Computed values

| crystal | case | method | remark | result |
|---|---|---|---|---|
| amorphous In-Ga-Zn oxide (In:Ga:Zn = 3:1:1) | O atom (bonded to 3 In and 1 Zn; 2.59 Å from the defect) at interstitial H (charge +1; as a hydroxyl; nearest metals In at 2.4 Å, Zn at 2.6 Å, In at 2.6 Å, In at 2.9 Å and Ga at 3.0 Å) | LAK on r2SCAN geometries | such values missed their lab check; a learned potential made the glass | ¹⁷O quadrupolar coupling constant C_Q 2.23 MHz |
| amorphous indium gallium zinc oxide with an atomic ratio of In:Ga:Zn = 4:1:1 | O atom (bonded to 4 In; 3.66 Å from the defect) at an O vacancy holding one H (charge -1; as H on metal; the missing O was bonded to 4 In; nearest metals In at 1.9 Å, In at 1.9 Å, In at 2.2 Å, In at 2.7 Å and In at 3.9 Å) | LAK on r2SCAN geometries | such values missed their lab check; a learned potential made the glass; it may ionize in a larger cell; metals trap two of the electrons, and in HSE06 such forms are almost never as stable as charge +1; the sign means little, as η is near 1 | ¹⁷O quadrupolar coupling constant C_Q -1.62 MHz |
| glassy In2O3 | O atom (bonded to 4 In; 2.44 Å from the defect) at interstitial H (charge -1; as a hydroxyl; nearest metals In at 2.6 Å, In at 2.7 Å, In at 2.7 Å, In at 2.9 Å and In at 2.9 Å) | HSE06 on r2SCAN geometries | such values missed their lab check; a learned potential made the glass; metals trap two of the electrons, and in HSE06 such forms are almost never as stable as charge +1; includes a lasting rearrangement of the glass | ¹⁷O quadrupolar coupling constant C_Q 4.83 MHz |
| amorphous Ga-Zn-O with Ga:Zn = 2:1 | O atom (bonded to 1 Ga and 2 Zn; 3.39 Å from the defect) at interstitial H (charge -1; as H on metal; nearest metals Zn at 1.7 Å, Ga at 1.7 Å, Ga at 2.8 Å, Ga at 3.0 Å and Ga at 3.4 Å) | DFT-r2SCAN | such values missed their lab check; a learned potential made the glass; usually not the lowest form at this charge | ¹⁷O quadrupolar coupling constant C_Q 5.30 MHz; quadrupolar asymmetry 0.75 |
| amorphous indium gallium zinc oxide with an atomic ratio of In:Ga:Zn = 5:1:6 | O atom (bonded to 2 In, 1 Ga and 1 Zn at 1.86 to 2.35 Å), non-defective cell, melt-quench realization 5 | HSE06 on r2SCAN geometries | such values missed their lab check; a learned potential made the glass | ¹⁷O quadrupolar coupling constant C_Q 2.85 MHz |
| amorphous indium gallium zinc oxide with an atomic ratio of In:Ga:Zn = 10:1:1 | O atom (bonded to 4 In at 2.11 to 2.46 Å), non-defective cell, melt-quench realization 7 | HSE06 on r2SCAN geometries | such values missed their lab check; a learned potential made the glass | ¹⁷O quadrupolar coupling constant C_Q 1.89 MHz |
| amorphous indium gallium zinc oxide with an atomic ratio of In:Ga:Zn = 2:3:1 | O atom (bonded to 3 Ga; 3.16 Å from the defect) at an O vacancy (charge +2; the missing O was bonded to 1 In and 2 Ga; nearest metals In at 2.0 Å, Ga at 2.3 Å, Ga at 2.5 Å, Ga at 3.5 Å and Ga at 3.7 Å) | LAK on r2SCAN geometries | such values missed their lab check; a learned potential made the glass; includes a lasting rearrangement of the glass | ¹⁷O quadrupolar coupling constant C_Q 4.99 MHz |
| amorphous In-Ga-O with In:Ga = 3:1 | O atom (bonded to 4 In at 2.07 to 2.36 Å), non-defective cell, melt-quench realization 5 | DFT-r2SCAN | such values missed their lab check; a learned potential made the glass | ¹⁷O quadrupolar coupling constant C_Q 2.27 MHz; quadrupolar asymmetry 0.82 |
| amorphous In-Zn oxide (In:Zn = 1:5) | O atom (bonded to 4 Zn; 3.52 Å from the defect) at interstitial H (charge -1; as a hydroxyl; nearest metals Zn at 2.2 Å, Zn at 2.3 Å, Zn at 2.4 Å, Zn at 2.4 Å and Zn at 2.5 Å) | HSE06 on r2SCAN geometries | such values missed their lab check; a learned potential made the glass; metals trap two of the electrons, and in HSE06 such forms are almost never as stable as charge +1; includes a lasting rearrangement of the glass | ¹⁷O quadrupolar coupling constant C_Q 2.28 MHz |
| amorphous indium gallium zinc oxide with an atomic ratio of In:Ga:Zn = 1:1:2 | O atom (bonded to 3 In and 1 Zn; 3.77 Å from the defect) at interstitial H (charge -1; as a hydroxyl; nearest metals Zn at 2.5 Å, Zn at 2.6 Å, Zn at 2.6 Å, Zn at 2.6 Å and In at 2.7 Å) | HSE06 on r2SCAN geometries | such values missed their lab check; a learned potential made the glass; it may ionize in a larger cell; metals trap two of the electrons, and in HSE06 such forms are almost never as stable as charge +1; includes a lasting rearrangement of the glass | ¹⁷O quadrupolar coupling constant C_Q 1.92 MHz |
| amorphous indium gallium zinc oxide with an atomic ratio of In:Ga:Zn = 1:1:4 | O atom (bonded to 1 In and 2 Zn; 2.73 Å from the defect) at interstitial H (charge -1; as a hydroxyl; nearest metals Zn at 2.5 Å, Zn at 2.5 Å, Zn at 2.5 Å, Zn at 2.8 Å and Ga at 3.2 Å) | LAK on r2SCAN geometries | such values missed their lab check; a learned potential made the glass; it may ionize in a larger cell; metals trap two of the electrons, and in HSE06 such forms are almost never as stable as charge +1 | ¹⁷O quadrupolar coupling constant C_Q 3.54 MHz |
| glassy InGaZnO4 | O atom (bonded to 2 In and 1 Ga; 3.55 Å from the defect) at interstitial H (charge +1; as a hydroxyl; nearest metals Ga at 2.3 Å, In at 2.5 Å, Zn at 2.5 Å, In at 2.8 Å and In at 3.4 Å) | DFT-r2SCAN | such values missed their lab check; a learned potential made the glass; includes a lasting rearrangement of the glass | ¹⁷O quadrupolar coupling constant C_Q 4.99 MHz; quadrupolar asymmetry 0.43 |
| amorphous In-Ga-O with In:Ga = 1:1 | O atom (bonded to 1 In and 2 Ga at 1.85 to 2.20 Å), non-defective cell, melt-quench realization 8 | HSE06 on r2SCAN geometries | such values missed their lab check; a learned potential made the glass | ¹⁷O quadrupolar coupling constant C_Q 5.82 MHz |
| amorphous indium gallium zinc oxide with an atomic ratio of In:Ga:Zn = 2:1:3 | O atom (bonded to 1 In, 1 Ga and 2 Zn at 1.98 to 2.15 Å), non-defective cell, melt-quench realization 3 | DFT-r2SCAN | such values missed their lab check; a learned potential made the glass; the sign means little, as η is near 1 | ¹⁷O quadrupolar coupling constant C_Q 2.44 MHz; quadrupolar asymmetry 0.92 |
| amorphous In-Ga-Zn oxide (In:Ga:Zn = 1:4:1) | O atom (bonded to 2 Ga; 2.99 Å from the defect) at an O vacancy holding one H (charge -1; as H on metal; the missing O was bonded to 2 Ga and 1 Zn; nearest metals Ga at 1.3 Å, Ga at 1.7 Å, Zn at 2.1 Å, Ga at 3.0 Å and Ga at 3.5 Å) | DFT-r2SCAN | such values missed their lab check; a learned potential made the glass; metals trap two of the electrons, and in HSE06 such forms are almost never as stable as charge +1 | ¹⁷O quadrupolar coupling constant C_Q -5.02 MHz; quadrupolar asymmetry 0.82 |
| amorphous In-Ga-O with In:Ga = 1:2 | O atom (bonded to 1 In and 2 Ga; 2.84 Å from the defect) at interstitial H (charge -1; as H on metal; nearest metals In at 1.7 Å, In at 2.3 Å, Ga at 3.0 Å, In at 3.1 Å and Ga at 3.1 Å) | DFT-r2SCAN | such values missed their lab check; a learned potential made the glass; usually not the lowest form at this charge | ¹⁷O quadrupolar coupling constant C_Q 5.16 MHz; quadrupolar asymmetry 0.45 |
| amorphous In-Ga-O with In:Ga = 1:5 | O atom (bonded to 1 In and 2 Ga; 2.86 Å from the defect) at an O vacancy with one H 2.8 Å away (charge -1; as H on metal; the missing O was bonded to 3 Ga; the metals nearest to the vacant site are Ga at 1.5 Å, Ga at 1.7 Å, Ga at 2.2 Å, Ga at 3.2 Å and Ga at 3.3 Å) | LAK on r2SCAN geometries | such values missed their lab check; a learned potential made the glass; metals trap two of the electrons, and in HSE06 such forms are almost never as stable as charge +1 | ¹⁷O quadrupolar coupling constant C_Q 4.88 MHz |
| amorphous Ga-Zn oxide (Ga:Zn = 1:1) | O atom (bonded to 4 Zn; 3.50 Å from the defect) at interstitial H (charge -1; as a hydroxyl; nearest metals Zn at 2.6 Å, Ga at 2.6 Å, Zn at 2.7 Å, Zn at 2.8 Å and Ga at 2.9 Å) | HSE06 on r2SCAN geometries | such values missed their lab check; a learned potential made the glass; metals trap two of the electrons | ¹⁷O quadrupolar coupling constant C_Q -0.74 MHz |
| amorphous Ga-Zn oxide (Ga:Zn = 1:2) | O atom (bonded to 1 Ga and 2 Zn; 2.97 Å from the defect) at an O vacancy holding one H (charge +1; as H on metal; the missing O was bonded to 1 Ga and 2 Zn; nearest metals Ga at 1.7 Å, Zn at 1.9 Å, Zn at 3.3 Å, Zn at 3.3 Å and Ga at 3.3 Å) | DFT-r2SCAN | such values missed their lab check; a learned potential made the glass | ¹⁷O quadrupolar coupling constant C_Q -5.22 MHz; quadrupolar asymmetry 0.79 |
| amorphous In-Ga-Zn oxide (In:Ga:Zn = 2:1:1) | O atom (bonded to 1 In and 2 Ga; 2.60 Å from the defect) at interstitial H (charge -1; as H on metal; nearest metals Ga at 1.6 Å, In at 2.6 Å, Ga at 2.7 Å, Zn at 2.7 Å and Ga at 2.8 Å) | DFT-r2SCAN | such values missed their lab check; a learned potential made the glass; usually not the lowest form at this charge; the sign means little, as η is near 1 | ¹⁷O quadrupolar coupling constant C_Q -3.62 MHz; quadrupolar asymmetry 0.91 |
| amorphous In-Zn-O with In:Zn = 1:2 | O atom (bonded to 2 In and 2 Zn; 3.47 Å from the defect) at an O vacancy (charge +2; the missing O was bonded to 2 In and 2 Zn; nearest metals Zn at 2.2 Å, In at 2.5 Å, In at 2.6 Å, Zn at 2.7 Å and Zn at 3.1 Å) | LAK on r2SCAN geometries | such values missed their lab check; a learned potential made the glass | ¹⁷O quadrupolar coupling constant C_Q -3.61 MHz |
| amorphous In-Ga-Zn oxide (In:Ga:Zn = 1:2:1) | O atom (bonded to 4 In; 3.28 Å from the defect) at an O vacancy with one H 2.3 Å away (charge -1; as H on metal; the missing O was bonded to 1 In, 2 Ga and 1 Zn; the metals nearest to the vacant site are Ga at 1.6 Å, In at 1.7 Å, Ga at 2.5 Å, Zn at 2.6 Å and In at 3.7 Å) | DFT-r2SCAN | such values missed their lab check; a learned potential made the glass; metals trap two of the electrons, and in HSE06 such forms are almost never as stable as charge +1 | ¹⁷O quadrupolar coupling constant C_Q -1.78 MHz; quadrupolar asymmetry 0.77 |
| amorphous In-Ga-Zn oxide (In:Ga:Zn = 1:3:2) | O atom (bonded to 1 In, 1 Ga and 1 Zn; to 2 In and 2 Zn without the defect; 2.77 Å from the defect) at interstitial H (charge -1; as a hydroxyl; nearest metals Zn at 2.4 Å, Ga at 2.4 Å, In at 2.7 Å, Zn at 2.8 Å and Zn at 2.8 Å) | DFT-r2SCAN | such values missed their lab check; a learned potential made the glass; metals trap two of the electrons, and in HSE06 such forms are almost never as stable as charge +1 | ¹⁷O quadrupolar coupling constant C_Q 4.06 MHz; quadrupolar asymmetry 0.14 |
| amorphous In-Ga oxide (In:Ga = 2:1) | O atom (bonded to 2 In and 1 Ga at 1.89 to 2.18 Å), defect-free, quenched sample 7 | DFT-r2SCAN | such values missed their lab check; a learned potential made the glass | ¹⁷O quadrupolar coupling constant C_Q 3.40 MHz; quadrupolar asymmetry 0.20 |